According to MS-PBEl, trigonal In4NP2Sb [P3m1] (ordered P3m1 structure with 10% unlike-atom pairs) (remark: doubtful: it includes the strain energy of another functional's geometry) has an energy per atom referenced to the P3m1-ordered phase with 40% unlike pairs of -9.430 meV atom⁻¹.

According to GGA-PBEsol, trigonal ZrMoSi2C4 [P3m1] (ordered P3m1 structure with 30% unlike-atom pairs) has an energy per atom referenced to the P3m1-ordered phase with 40% unlike pairs of -48.44 meV atom⁻¹.

According to PET-OMat-S (machine-learned potential), trigonal Ga4N2PAs [P3m1] (ordered P3m1 structure with 10% unlike-atom pairs) has an energy per atom referenced to the P3m1-ordered phase with 40% unlike pairs of -19.31 meV atom⁻¹.

According to HSE, NbMoSi2C4 [P3m1] (P3m1 order with 20% unlike pairs) (remark: doubtful: it includes the strain energy of another functional's geometry) has an energy per atom referenced to the P3m1-ordered phase with 40% unlike pairs of -108.5 meV atom⁻¹.

At the SevenNet-l3i5 (machine-learned potential) level, TaNb2SiC4 [P3m1] (P3m1 order with 20% unlike pairs) shows an energy per atom referenced to the P3m1-ordered phase with 40% unlike pairs of -14.59 meV atom⁻¹.